Simulation summary

Formula	Space group	System	Functional	Adhesion energy per unit area on Cu(001) calculated with r2SCAN+rVV10 [J/m^2]	r2SCAN+rVV10 wetting ratio with Cu(001)	γ<sub>int</sub> with Cu(001) (r²SCAN+rVV10) [J/m^2]
TiWB<sub>3</sub>	Cmcm	partner: Cu(001)	r2SCAN+rVV10	4.10	1.00	2.12